{"compound": "fourth transition state in the aqueous cleavage of the Si-O bond of SiF3-OB(OH)2 (a cluster model of borosilicate glass) by H3PO4", "system": "3 further explicit waters, etchant at 1 mol/L, associative path; at this point: H transfer", "method": "ωB97M-V/SMD//B3LYP-D4", "Si-O Wiberg bond order (bond to the leaving group)": 0.32, "IAO partial charge of the central Si [e]": 1.97, "net atomic charge of the leaving O from IAO population analysis [e]": -0.66}